DFT results

[BEEF-vdW] TaNbW₄ [P3̄m1, No. 164], Ti_Ta, 1 in every 6 substituted: density of states within about 0.4 eV of the Fermi energy = 0.565 states/eV per atom